DFT results

Compound, Space group, Theory, Result, measured
Zr8CO3, C2/m, DFT-r2SCAN, density 6.67 g/cm³; energy above competing phases 68 meV/atom; cohesive energy 6.76 eV/atom; states at Fermi level 0.59 per eV per atom, -
K2GeSe3, "P-1, no. 2", DFT-r2SCAN, density 3.36 g/cm³; energy above competing phases -14 meV/atom; cohesive energy 3.21 eV/atom, "density = 3.48 g/cm³ (triclinic, directly measured density)"
LiGe26Te27, "Fm-3m, no. 225", HSEsol, density 6.40 g/cm³; energy above competing phases 30 meV/atom, -
YMg2Rh3, P-3m1, DFT-r2SCAN, density 7.49 g/cm³; energy above competing phases -8 meV/atom; cohesive energy 4.61 eV/atom; states at Fermi level 0.44 per eV per atom, -
TaNb4C5, Immm, DFT-r2SCAN, density 9.06 g/cm³; energy above competing phases 11 meV/atom; cohesive energy 7.81 eV/atom; states at Fermi level 0.35 per eV per atom, -
Pr3Ni4Ga4, I-43m, DFT-r2SCAN, density 7.63 g/cm³; energy above competing phases 18 meV/atom; states at Fermi level 0.60 per eV per atom, -
YMgIn, "P-62m, no. 189", DFT-r2SCAN, density 4.98 g/cm³; energy above competing phases -86 meV/atom; cohesive energy 3.27 eV/atom; states at Fermi level 0.13 per eV per atom, -
Ag7CuCr8Zr8S32, Fmm2, DFT-r2SCAN, density 4.35 g/cm³; energy above competing phases 7 meV/atom; cohesive energy 4.62 eV/atom, -
Mg2(BO3)F, "Pnma, no. 62", DFT-r2SCAN, density 3.11 g/cm³; energy above competing phases 5 meV/atom; cohesive energy 5.81 eV/atom, -
Ti3NbAl2, "P-3m1, no. 164", DFT-r2SCAN, density 4.86 g/cm³; energy above competing phases 1 meV/atom; cohesive energy 4.96 eV/atom; states at Fermi level 0.99 per eV per atom, -
CaZr2Ir2, P4/mbm, DFT-r2SCAN, density 9.95 g/cm³; energy above competing phases 122 meV/atom; cohesive energy 6.20 eV/atom; states at Fermi level 0.79 per eV per atom, -
MnNi7, "P4/mmm, no. 123", DFT-r2SCAN, density 8.91 g/cm³; energy above competing phases 15 meV/atom; cohesive energy 4.56 eV/atom; states at Fermi level 1.07 per eV per atom, -